Simulation summary

formula & system & functional & remark & result \\
\hline
Al in place of one Ru atom in the top plane of the Al/Ru-terminated RuAl(110) surface & - & rev-vdW-DF2 & this method missed its lab check on pure metals & E_f(Al_Ru) with respect to solid Al and Ru -0.99 eV; segregation energy ΔE_seg referenced to a like site 4.2 Å beneath the surface (negative values favour this site) -1.29 eV \\
Cu(111) (clean surface) & F atom (bonded to Hf, and to Cu of the surface; one of 2 alike) of intact adsorbed HfF4, areal coverage of 1.14 per square nanometer & PBEsol ΔSCF on r2SCAN+rVV10 geometries & not checked against measurements & F 1s binding energy shift relative to F bonded to Hf in gas-phase HfF₄ (work function of the adsorbate-free surface added) -3.55 eV \\
a-SiO₂ slab carrying 1.4 free OH per nm² of surface & etch step (*O)3SiF + HF(g) + HF(g) → (*O)2SiF2 + *OH + HF(g) (HF breaking the Si-O back bond, with a second HF as the proton's relay), Si site with initial bond lengths Si-F 1.58 Å and Si-O 1.62, 1.64, 1.66 Å, breaking the 1.66 Å bond, 1.45 nm² cell & RPBE//r2SCAN+rVV10 & r2SCAN+rVV10 missed its lab check on barriers; a lower adsorbed state, with the proton already passed, may exist; one patch of a glass that a learned potential made; one site of one small amorphous model; the surface is metastable, as it has a lower form & activation energy from the adsorbed state 1.13 eV \\
Si at the coincidence interface of W(001) with TiN(001) & one solute atom per 0.80 nm², matched at 8:9 surface cells, rotated by 45°, TiN strained by -0.2% and -0.2% & DFT (r2SCAN) & this method missed its lab check; an idealized interface, with no sites tried inside the TiN & Rice-Wang embrittlement energy per solute atom, signed negative for embrittlers and positive for cohesion enhancers, solute ending up on the TiN fracture surface 2.23 eV; change in work of separation per unit area, solute on the TiN fracture surface 0.44 J/m² \\
Pbcn HfO₂ (100) slab in vacuum (6 cation layers) & hkl for a 4.9 × 5.7 × 5.2 Å cell, ε_biax = -1.5%, bare & HSE06 on r2SCAN+rVV10 geometries & not checked against measurements & surface energy (mean of both faces, relative to the equally strained crystal) 2.08 J/m²; energy with respect to strain-free monoclinic bulk (P21/c) 703.1 meV per cation; ΔE_bulk of the parent crystal at the same strain vs. the strain-free m-phase (P21/c) 79.8 meV per cation; abs. face-to-face vacuum-level offset 0.00 eV \\
fcc Rh(111) / 4 atomic planes of CsCl-type RuAl(110) / fcc Rh(111) junction & layer sequence from the bottom, lattice-matched with 10:5:10 surface cells, maximum strain of 3.2%, close-packed rows unrotated, leads aligned with each other & DFT (r2SCAN) & an idealized interface & interfacial interlayer distance at the lower Rh/RuAl interface 2.19 angstrom; shortest Rh–Al interatomic distance at the lower Rh/RuAl interface 2.54 angstrom; shortest Rh–Ru interatomic distance at the lower Rh/RuAl interface 2.55 angstrom \\
reaction HCl* + O* → OH* + Cl* on Al-terminated γ-TiAl(110) & - & harmonic transition-state theory on r2SCAN+rVV10//rev-vdW-DF2 & the same calculation in rev-vdW-DF2 missed its lab check on barriers; the slab's lower magnetic state isn't used & log10 of the forward reaction rate per site in s⁻¹ at unit coverages and 200 °C 11.1; log10 of the forward reaction rate per site in s⁻¹ at unit coverages and 300 °C 11.2; log10 of the forward reaction rate per site in s⁻¹ at unit coverages and 400 °C 11.2 \\
slab model of the tetragonal ZrO₂ (110) surface (P42/nmc, free-standing, 6 cation layers) & indexed in a 3.6 × 3.6 × 5.2 Å basis, double-sided HCl adsorption, 2 per side per 26 Å² cell & r2SCAN+rVV10 & not checked against measurements; it may have no barrier to the lower form; only metastable & surface energy (mean of both faces, relative to the crystal and free HCl at 0 K) -0.01 J/m²; energy measured from the monoclinic (P21/c) bulk and a reservoir of free HCl at 0 K 57.6 meV per cation; adsorption energy per HCl relative to the bare film (negative if favorable) -1.774 eV; ΔE above the lowest-energy configuration found for the same film 77 meV per cation \\
trimethylaluminum (TMA) adsorbed on clean NiAl(110) & not dissociated, surface concentration 1.08E14 cm-2 & r2SCAN+rVV10 & - & shortest interfacial Al-Ni bond, adsorbate Al to substrate Ni 2.61 angstrom; shortest Al–Al adsorbate–surface bond 2.70 angstrom; shortest interfacial C-Al bond, adsorbate C to substrate Al 2.18 angstrom; largest change in d(Al–C) from the free to the adsorbed molecule 0.235 angstrom \\
bixbyite indium oxide & vacancy–H complex (V_{O}–Hᵢ), total spin moment of 1 μB in the +2 charge state and 0 μB in the +1 charge state, with a metastable structure in the +2 charge state & HISS & one charge is never the lowest (negative U); the pair isn't bound at some charges; such values missed their lab check & energy released on relaxing charge state +2 from the equilibrium geometry of charge state +1 to its own 2.56 eV \\
clean, distorted cubic TaN(100) surface & surface Ta atom (bonded to 5 N, and to Cl of the adsorbate; 0.7 Å below the adsorbate-free surface's top heavy atom; one of 2 alike) beside intact adsorbed MoO2Cl2, areal coverage of 0.65 per square nanometer & r2SCAN ΔSCF on r2SCAN+rVV10 geometries & its lab check passed, but had no case like this; the thin slab distorts; the surface is metastable, as it has a lower form; the slab is probably too thin, so it may be 0.4 eV off; its calibration, in a metal, may not carry over & Ta 4f7/2 binding energy (referenced to the Fermi level, calibrated to one measured line) 24.12 eV \\
palladium–mercury neutral-atom pair in isolation & state: lowest found, energy reference: free atoms & scalar-relativistic PBE0 & not checked against measurements & interaction potential at an internuclear distance of 1.5 Å 35.30 eV; interaction potential at an internuclear distance of 1.6 Å 22.64 eV; interaction potential at an internuclear distance of 1.8 Å 8.646 eV; interaction potential at an internuclear distance of 2 Å 2.674 eV; interaction potential at an internuclear distance of 2.2 Å 0.299 eV; interaction potential at an internuclear distance of 2.4 Å -0.514 eV \\
B-substituted wurtzite Al₀.₇₅Sc₀.₂₅N (8.33% cation-site substitution) & ε = -2% (biaxial), (0001) film, Al₃₂Sc₁₂B₄N₄₈ SQS supercell, collective wurtzite-to-wurtzite inversion via the layered-hexagonal geometry & DFT (r2SCAN) & not checked against measurements & barrier height for polarization switching 304.6 meV per formula unit; energy difference between the reversed and initial states at fixed dopant positions 2.2 meV per formula unit \\
the aqueous cleavage of the Si-O bond of SiF3-OPO(OH)2 (a cluster model of phosphosilicate glass) by acid hydrolysis with H3O⁺ & 3 further explicit waters, etchant at 1 mol/L, associative path & ωB97M-V/SMD//B3LYP-D4 & this method missed its lab check; probably too high, as the hydronium must stay beside the bond & reactant-complex free energy at 25 °C, referenced to the free reactants 13.9 kJ/mol; free energy of the Si–O bond-forming transition state TS1 relative to the isolated reactants at 25 °C 26.8 kJ/mol; free energy of intermediate 1 (adduct) at 25 °C with respect to the separated reactants 12.8 kJ/mol; ΔG(IM2) relative to isolated reactants (adduct, T = 25 °C) -3.5 kJ/mol; Gibbs energy ΔG at 25 °C of transition state 3 (silicon–oxygen bond cleavage accompanied by hydrogen transfer) referenced to infinitely separated reactants 26.2 kJ/mol; relative free energy of the product complex (PC) at 25 °C, with the sum of the isolated reactants set to zero 8.4 kJ/mol \\
polar orthorhombic (Pca21) Hf₀.₅Zr₀.₅O₂ with Y on 6.25% of the cation sites and compensating vacancies on 1.56% of the O sites & single-domain (111) epitaxial film at +2% in-plane biaxial strain, single Hf₁₅Zr₁₅Y₂O₆₃ SQS, 1 ∥ long axis, 3 ∥ polarization defined relative to the fluorite phase & DFT (PBEsol) & not checked against measurements & piezoelectric stress constant e33 -1.23 C/m²; piezoelectric stress constant e31 -2.05 C/m²; piezoelectric stress constant e32 -1.77 C/m²; piezoelectric stress constant e15 -0.32 C/m²; piezoelectric stress constant e24 0.76 C/m² \\
H₂SO₄-aided aqueous reaction of water with the SiO₂ model cluster Si(OH)₂F-OSi(OH)₃ that breaks the Si–O bond & 3 more waters included explicitly, 1 mol dm⁻³ etchant with its components already associated, proceeds associatively & LC-ωPBE-D3(BJ)/SMD//B3LYP-D4 & this method missed its lab check; the change with temperature is unreliable & base-10 logarithm of the per-bond Eyring rate in s⁻¹ at 80 °C and a pre-associated etchant concentration of 1 mol L⁻¹ 2.1; base-10 logarithm of the per-bond Eyring rate in s⁻¹ at 160 °C and a pre-associated etchant concentration of 1 mol L⁻¹ 1.9 \\